TaNb5Ru2 (I4/mmm) was studied in DFT-r2SCAN, where its shear elastic modulus equals 84.6 GPa, its Young modulus equals 225 GPa, its Poisson ratio (ν) equals 0.33, its mass density equals 10.5 g/cm^3, its B equals 219 GPa and its universal anisotropy index A^U equals 0.58.
BaCu4SbP2 (P4/mmm) was studied in DFT-r2SCAN, where its shear elastic modulus equals 33.2 GPa, its Young modulus equals 86.5 GPa, its Poisson ratio (ν) equals 0.30, its mass density equals 6.30 g/cm^3, its B equals 73.7 GPa and its universal anisotropy index A^U equals 0.81.
NiNTe (P2_1/c) was studied in r²SCAN+rVV10, where its shear elastic modulus equals 10.8 GPa, its Young modulus equals 26.4 GPa, its Poisson ratio (ν) equals 0.23, its mass density equals 5.07 g/cm^3, its B equals 11.9 GPa and its universal anisotropy index A^U equals 5.0.
Ca2MnSbO6 (P2_1/m) was studied in r²SCAN+U, where its shear elastic modulus equals 80.6 GPa, its Young modulus equals 205 GPa, its Poisson ratio (ν) equals 0.27, its mass density equals 4.97 g/cm^3, its B equals 148 GPa and its universal anisotropy index A^U equals 0.35.
KCeF4 (Pnma) was studied in r²SCAN+U, where its shear elastic modulus equals 28.1 GPa, its Young modulus equals 73.1 GPa, its Poisson ratio (ν) equals 0.30, its mass density equals 4.56 g/cm^3, its B equals 60.1 GPa and its universal anisotropy index A^U equals 0.34.
NiCo3Cr8S16 (R3m) was studied in DFT-r2SCAN, where its shear elastic modulus equals 36.1 GPa, its Young modulus equals 95.7 GPa, its Poisson ratio (ν) equals 0.32, its mass density equals 3.99 g/cm^3, its B equals 90.9 GPa and its universal anisotropy index A^U equals 0.86.
Within DFT-r2SCAN, Fe2PdAl2B2 (Cmmm) is found to have a shear elastic modulus of 110 GPa, a Young modulus of 280 GPa, a Poisson ratio (ν) of 0.27, a mass density of 6.60 g/cm^3, a B of 200 GPa and a universal anisotropy index A^U of 0.23.
Within DFT-r2SCAN, Sr3GaAlGe2 (Imm2) is found to have a shear elastic modulus of 34.0 GPa, a Young modulus of 81.4 GPa, a Poisson ratio (ν) of 0.20, a mass density of 4.30 g/cm^3, a B of 44.4 GPa and a universal anisotropy index A^U of 0.16.